Simulation summary

At the MACE-MPA-0 (machine-learned potential) level, MgAs2S6 in No. 12 shows a volume of 23.3 Å³ per atom.

At the DFT (PBEsol) level, Sc2NO in No. 166 shows a lowest optical phonon at the zone centre (negative if imaginary) of 238.7 cm⁻¹, a resistivity from phonons at 300 K (in the basal plane) of 9.649 μΩ cm, a resistivity from phonons at 300 K (along c) of 11.99 μΩ cm, an electron-phonon coupling constant λ of 0.336 and an electrons' mean free path at 300 K of 10.97 nm.

According to PET-OMAD-S (machine-learned potential), SrRu2O6 in P-31m has a volume of 13.5 Å³ per atom.

At the hybrid DFT (HSE06) level, LiIn2SbTe2 in No. 119 shows an energy of formation of -0.58 eV per atom.

According to vdW-DF3-opt2, wurtzite ZnS in P63mc (+6.75% shear strain between [1-100] and [0001]) has an energy relative to the unstrained cell of 7.520 meV/atom and a shear stress of 1.804 GPa.

At the r2SCAN-L level, BaYCa2Pt in No. 123 (remark: doubtful) shows a density of states within about 0.2 eV of the Fermi level of 0.884 states/eV per atom.

At the DFT (r2SCAN) level, Ca2AuO2Br in R-3m shows an energy of formation of -2.28 eV per atom.

According to DFT (r2SCAN), Ti3Sn in No. 223 has a density of 6.098 g/cm³, a mean distance to the nearest neighbour of 2.691 Å, a lattice constant a of 5.228 Å and a mean distance from the Ti site to its 14 nearest neighbours of 3.038 Å. Experimentally, Ti3Sn (P63/mmc) has a density of 6 g/cm³.

According to MGGAC, ZrGeO4 in No. 141 has a mean electron mass of 0.74 electron masses.

According to DFT (PBEsol), GaAl2P3 in No. 119 (ε_[001] = -1.2%, uniaxial) has a volume of 20.2 Å³ per atom.

At the hybrid DFT (HSE06) level, MgIn2SnAs4 in No. 121 (under biaxial strain of +0.5% in the (001) plane) shows a strain normal to the (001) plane of -0.555 %.

According to DSH, Mg2CuGaSe4 in No. 121 has a theoretical band gap of 2.84 eV.

According to hybrid DFT (HSE06), Zn7S3Te4 in No. 44 ([001], [100] shear strain component = +1.5%) has a theoretical band gap of 1.55 eV.

At the DFT (PBEsol) level, RbFeSe2 in No. 119 (remark: not the ground state) shows a volume of 24.6 Å³ per atom.

According to DFT-LDA, Ba2CoAuN in P4/mmm has a lowest optical phonon at the zone centre (negative if imaginary) of -38.95 cm⁻¹.

At the DFT-LDA level, MgZn4Se5 in No. 82 shows an elastic Debye temperature of 256.8 K.